r²SCAN+rVV10 run on trigonal Li₂Sr₄Ca₇Si₄S₁₄(0001) surface (No. 164) finished: ionization potential = 3.90 eV
r²SCAN run on monoclinic Tb₄Ga₂O₉(011) surface (No. 14) (remark: 4f levels left out) finished: ionization potential = 5.51 eV